Calculated properties

* Si atom on the Ga site of a Ga dangling bond backed by three N, near the interface of Si3N4 on the polar faces of GaN, 0.6 Å deep in GaN, interface 1, Ga-face (0001) GaN/Si3N4: r2SCAN (remark: one site in one model; not checked against measurements) passivation reaction energy (negative if exothermic) exchanging atoms with Si and α-Ga (Fermi level at mid-gap of GaN) -0.20 eV
* monoclinic ZrO2, nearest-neighbor Hf_Zr–Cl_O pair, charge 0, spin 1/2, on the O site with 3 Zr at a mean 2.09 Å, about C1 symmetry, nucleus: Zr with 7 O at 2.06 to 2.29 Å, 3.12 Å from the atom with the most spin: PBEsol on HSE06 geometries (remark: not checked against measurements) quadrupole coupling eQVzz/h of ⁹¹Zr -8.52 MHz
* 3C-SiC [F-43m], nearest-neighbor B_C–B_C pair, 3C polytype, charge +1, spin 1/2, about Cs symmetry, nucleus: C with 4 Si at 1.85 to 1.89 Å, 3.01 Å from the atom with the most spin: r2SCAN on HSE06 geometries (remark: probably depends on the cell's size; in a test radical the isotropic part was over 25% off the all-electron value) isotropic ¹³C hyperfine coupling a 6.89 MHz, axial ¹³C hyperfine coupling b (A∥ = a + 2b) 3.54 MHz
* amorphous ternary oxide containing indium and gallium in a mole ratio of 1 to 2, O atom (bonded to 2 In and 2 Ga; 2.55 Å from the defect) at an O vacancy (charge +2; the missing O was bonded to 1 In and 2 Ga; nearest metals Ga at 2.1 Å, Ga at 2.4 Å, Ga at 2.8 Å, In at 3.2 Å and Ga at 3.4 Å): LAK on r2SCAN geometries (remark: such values missed their lab check; a learned potential made the glass; includes a lasting rearrangement of the glass) quadrupole coupling C_Q of ¹⁷O -3.42 MHz
* Ta4N5 [I4/m], B_i, B in its ground-state site, adjacent to 3 N, reference state: alpha-rhombohedral boron: r2SCAN (remark: not checked against measurements) solution energy (without zero-point energy) 2.93 eV
* unfunctionalized AlN(10-10), ordered monolayer of the thiol C6H5F9S (R-SH → RS* + H*, R = 1H,1H,2H,2H-perfluorohexyl, H* on a surface anion), packing density 2.16 molecules/nm², 1 per supercell: rev-vdW-DF2 (remark: not checked against measurements) reaction energy per molecule (from the uncoated surface and the gas, negative if favourable) -3.54 eV, reaction energy per area (from the uncoated surface and the gas, negative if favourable) -7.6 eV/nm²
* amorphous InGaZnO4 with 6.9 OH per nm², In atom (in ClHInO; bonded to O and Cl, and to 3 O of the surface) of the adsorbed product of the step O-InCl2* + H2O → O-InCl(OH)* + HCl (earlier: InCl3 monomer binds at O-H and loses Cl as HCl), coverage 0.86 per nm²: HSE06 ΔSCF on r2SCAN+rVV10 geometries (remark: not checked against measurements; one small patch, and a learned potential made the glass; the surface is metastable, as it has a lower form; the product may have lower forms) core-level In 3d5/2 binding-energy shift (relative to In bonded to 3 Cl in gaseous InCl3) -3.34 eV
* cubic Y2O3 [Ia-3], Sn_Y, charge -2, spin 1/2, on the Y site with 6 O at a mean 2.28 Å, about C3 symmetry, nucleus: Sn with 3 O at 2.39 to 2.40 Å, part of the defect and with the most spin: DD-PBE0 on HSE06 geometries (remark: this charge is never the stable one; the isotropic part lacks core polarization) isotropic ¹¹⁹Sn hyperfine coupling a 762 MHz, axial ¹¹⁹Sn hyperfine coupling b (A∥ = a + 2b) -433 MHz
* defect-free fcc Cu, T = 0 K, pulled ⊥ (001), fixed transverse lattice, no shear, minimal cell (no slip possible), σ > 0 in tension: r2SCAN normal stress (at 33.75% strain) 26.8 GPa, normal stress (at 34.5% strain) 26.8 GPa, normal stress (at 36% strain) 26.6 GPa, normal stress (at 39% strain) 26.1 GPa, normal stress (at 42% strain) 25.3 GPa
* fluorinated (001)-oriented m-HfO2 slab with 7.6 bridge-bonded F atoms per nm², C atom (bonded to 3 H and Si; one of 3 alike) of intact adsorbed SiMe3Cl, areal coverage of 0.95 per square nanometer: r2SCAN ΔSCF on r2SCAN+rVV10 geometries (remark: its lab check passed, but had no case like this; one of several forms of this termination; the surface is metastable, as it has a lower form; at best metastable, as a reacted form is lower) core-level C 1s binding energy (from the vacuum level of the adsorbate-free surface, calibrated to one measured line) 289.96 eV
* gaseous CF3SH, name: trifluoromethanethiol: binary-encounter-Bethe (BEB) theory on G0W0 levels//ωB97X-D3(BJ) (remark: not checked against measurements) total electron-impact ionization cross section at 12 eV 0.122 Å², total electron-impact ionization cross section at 15 eV 0.561 Å², total electron-impact ionization cross section at 20 eV 1.85 Å², total electron-impact ionization cross section at 30 eV 4.48 Å², total electron-impact ionization cross section at 50 eV 7.18 Å², total electron-impact ionization cross section at 70 eV 8.17 Å²
* Si2N2O, recoiling O atom, sinoite structure, axes c < b < a, bonded to 2 Si, 200-atom cell at 0 K, kicked about 3° off the line of one of its bonds, towards that neighbour, 3° from pointing at a bonded neighbour, 84° from the c axis, on a line that passes 0.1 Å from the Si atom 1.6 Å ahead: r2SCAN molecular dynamics greatest kinetic energy of any other atom (after a recoil of 35.7 eV) 26.1 eV, greatest kinetic energy of any other atom (after a recoil of 42.8 eV) 31.9 eV